Simulation summary

We ran r²SCAN+rVV10 on a (210)-oriented CdGeIn<sub>2</sub>N<sub>4</sub> surface (space group Pmn2<sub>1</sub>) and found that its surface energy γ is 1.74 J m⁻².